Computed values

compound; system; theory; remark; activation barrier from the adsorbed state [eV]
O-covered TiN(111) (1 ML O in the sites the next N layer would occupy), 1/3 of the O carrying H; reaction O-H* + MoOCl4 → O-MoOCl3* + HCl, 0.93 nm² cell; r2SCAN+rVV10; "this method missed its lab check on barriers; a lower path may exist; includes a rearrangement of the surface"; 0.62